| Crystal | Symmetry | Case | Method | Remark | Result | measured |
|---|---|---|---|---|---|---|
| BaTiS4 | C2/c | +2% biaxial strain in the (100) plane, other dimensions held | HSE06 | - | theoretical lowest direct band-gap energy E_dir 2.453 eV | - |
| BaNbS₃ | Pm3̄m | +1% biaxial strain in the (001) plane | HSE06 | - | cell volume per atom 23 Å3/atom | - |
| 2H-Si | - | - | HISS | - | effective mass of electrons 0.26 m0 | Si (phase not stated): electron mass = 0.19 m_e (smallest effective mass) |
| V₆ON₅ | I4/mmm | on the lattice of Nb6ON5 | PBEsol+SOC | - | net magnetization 0.1 Bohr magnetons per atom | - |
| Hf₂TaS₅Te | P3m1 | +0.8% biaxial strain in the (0001) plane | r²SCAN+D3(BJ) | - | theoretical band gap 0.0 eV | - |
| LiVPtHg | F-43m | - | PBEsol | without LO-TO splitting | highest-frequency Γ mode without LO–TO splitting 388 1/cm | - |
| K2SrTa2O7 | I4/mmm | -1% uniaxial strain along [110] | PET-MAD-S 1.6 (machine-learned potential) | - | total energy per atom referenced to zero strain 0.905 meV per atom; uniaxial stress (tension positive) -2.015 GPa | - |
| VMo₃S₇Se | P3m1 | on the lattice of TaMo3S7Se | rVV10 | - | theoretical band gap 0.0 eV | - |